First-principles data

## Al4 W11 (space group P4_2/mnm, #136)
DFT-r2SCAN results
incompressibility: 264 GPa

## Mg1 O6 Sr2 Te1 (space group C2/m, #12)
r²SCANh results
cell volume per atom: 12.3 Å³/atom

## Cu1 Gd1 Sb2 (space group P4/nmm, #129)
r²SCAN+rVV10 results
cell volume per atom: 22.8 Å³/atom

## Sb4 Zr5 (space group P6_3/mcm, #193)
DFT-PBEsol results
theoretical density: 8.09 g/cm^3
formation energy ΔEcp relative to the most competing phases: 40 meV atom⁻¹
DOS(EF): 0.69 per eV per atom

## In3 Pt12 Ti1 (space group Im-3m, #229)
DFT-r2SCAN results
theoretical density: 17.85 g/cm^3
formation energy ΔEcp relative to the most competing phases: 3 meV atom⁻¹
cohesive energy: 5.58 eV per atom
DOS(EF): 0.65 per eV per atom

## I7 Se1 Ta3 (space group P6_3mc, #186)
HSE06+D3 results
calculated energy gap: 1.23 eV

## Nd4Ti3SnO14 (space group R-3m)
an optimally tuned hybrid results
remark: 4f levels left out
calculated energy gap: 5.05 eV

## Ba2 F2 O2 (space group C2/m, #12)
RPA on RPBE's orbitals, for r²SCAN's lowest face results
surface energy γ (RPA): 0.40 J/m²

## Na2 Ni7 O14 (space group P-1, #2)
r²SCAN+U results
remark: the magnetic order is undecided
magnetization M: 0.00 μ_B/atom

## TbSb3Se6 (space group P21/m), interstitial H
r²SCAN+rVV10, against HSE06's band edges results
remark: 4f levels left out
ionization energy of the deepest defect level, measured from the nearer band edge: 0.50 eV
defect donor level below the conduction band edge: 0.50 eV
acceptor CTL w.r.t. VBM: 0.52 eV

## Bi1 Ca1 F1 S2 (space group P4/nmm, #129)
HSE06+D3 results
calculated minimum direct band gap: 1.02 eV
bandgap calculated with spin–orbit coupling (SOC): 0.48 eV
theoretical density: 5.36 g/cm^3
formation energy ΔEcp relative to the most competing phases: 36 meV atom⁻¹

## Pr12 Se28 Si5 (space group P1, #1)
r²SCAN+rVV10 results
theoretical density: 5.71 g/cm^3
formation energy ΔEcp relative to the most competing phases: 4 meV atom⁻¹
measured: Pr3Si1.25Se7 (alloy, hexagonal, P63): density 5.7899 g/cm³ (X-ray density)